With DFT-r2SCAN, we obtain for tetragonal C5Hf2NbTa2 (I4/mmm) a length of lattice vector a of 3.206 Å and a unit-cell edge length c of 22.62 Å.
With DFT-r2SCAN, we obtain for the (1 0 0) face of monoclinic In3Pt2Y2 (C2/m) (film thickness 9.5 Å) an average distance from each atom to its closest neighbor of 2.757 Å, an extent of the slab's atomic coordinates along the surface normal of 7.989 Å and a minimum interatomic distance of 2.724 Å.
With AM05, we obtain for silicon at the gallium position (Si_Ga) (site 1 of 2) in rhombohedral ordered Ga0.4Al0.6P (R3m) (25% Si-doped) a computed energy gap between occupied and unoccupied states of 0.000 eV.
Calculations on neutral antisite tin on the iridium sublattice (Sn_Ir) in hexagonal CoIr2Sc3Sn3 (P-62m) (27-atom supercell, referenced to the pure elements) with rev-vdW-DF2 (remark: doubtful: it includes the strain energy of another functional's geometry) yield a formation energy of 1.2 eV.
With MS0, we obtain for nickel at the gold position (Ni_Au) in trigonal AcAsAuH (P3m1) (sublattice concentration 1/8) (remark: doubtful: it includes the strain energy of another functional's geometry) a substitution energy E_sub of -0.3 eV.
Calculations on triclinic Nb2NiS4 (P-1) with optPBE-vdW yield a computed bandgap of 0.0 eV.
With DFT-r2SCAN, we obtain for the (10-10) face of hexagonal Fe2Ge (P-62m) (film thickness 5.7 Å) a density of states N(E) averaged over approximately EF ± 0.2 eV of 0.691 states/eV per atom, a spin polarization P close to the Fermi level of -39.96 % and a maximum local spin moment of 2.927 μB.
Calculations on tetragonal AlAuCa (P4/nmm) with r2SCAN+SOC yield a volume per atom of 22 Å³/atom.
With DFT-HSE06, we obtain for orthorhombic GaN4PZn2 (Pmn2_1) a volume per atom of 11 Å³/atom.
Calculations on Sr2Ni4Mg3Zn3 (Cmmm) with DFT-r2SCAN yield a mean interatomic distance between magnesium and its 8 nearest neighbouring atoms of 2.697 Å.
With DFT-r2SCAN, we obtain for a neutral N vacancy (site 2 of 2) in Hf8C3N3S2 (P-3m1) (48-atom cell, from the pure elements) (remark: doubtful) a formation energy of 3.5 eV.
Calculations on the (1 0 0) face of tetragonal ordered Cd0.6Zn0.4Te (I-4m2) (film thickness 6.7 Å) with r2SCAN+D3(BJ)-ATM (remark: doubtful: it includes the strain energy of another functional's geometry) yield a specific surface energy of 0.4 J/m².
Calculations on sodium at the tin position (Na_Sn) in stannite CdCu2S4Sn (I-42m) (sublattice concentration 1/4) with DFT-PBEsol yield a maximum local spin moment of 0.052 μB.
Calculations on lanthanum at the barium position (La_Ba) (site 2 of 2) in 6H-BaFeO3 (sublattice concentration 1/6) with r2SCAN+rVV10 yield a density of states N(E) averaged over approximately EF ± 0.4 eV of 0.257 states/eV per atom, a spin polarization P close to the Fermi level of -93.45 %, a total spin moment per cell of 19 μB and a maximum local spin moment of 3.778 μB.
Calculations on a free-standing 2D crystal of monoclinic ordered Sb2SSe0.5Te1.5 (Cm) (thickness of 2 layers) with GAM (remark: doubtful) yield an E_vac − E_VBM of 5.8 eV.
With PET-OMAD-S (machine-learned potential), we obtain for LiYCu2P2 (P-3m1) a volume per atom of 14 Å³/atom.